Calculated properties

DFT (r2SCAN) run on Hf0.733Ta0.267C (Fm-3m, No. 225), random-alloy phase finished: cell volume per atom = 12 Å³ per atom
DFT (r2SCAN) run on HfO2 (Pca21), Al on Hf's site next to F on O's site finished: association energy ((Al(Hf)–F(O))^{•} formed from Al(Hf)^{×} + F(O)^{•}, positive if bound) = 0.22 eV, association energy ((Al(Hf)–F(O))^{×} formed from Al(Hf)′ + F(O)^{•}, positive if bound) = 0.56 eV, association energy ((Al(Hf)–F(O))′′ formed from Al(Hf)′ + F(O)′, positive if bound) = 0.48 eV
DFT (r2SCAN) run on ZrRuRhAl (F-43m, No. 216), (110) slab, outermost layer ZrRuRhAl, subsurface ZrRuRhAl finished: work function Φ = 4.2 eV
r2SCAN+rVV10 with HSE06 band edges run on La3Cu3Bi4 (I-43d, No. 220), antisite copper on the lanthanum sublattice (Cu(La)) (remark: further charges may be stable) finished: transition level ε(0/-1) measured from the VBM = 0.01 eV, transition level ε(0/-1) measured down from the CBM = 0.52 eV, transition level ε(-1/-2) measured from the VBM = 0.06 eV, transition level ε(-1/-2) measured down from the CBM = 0.48 eV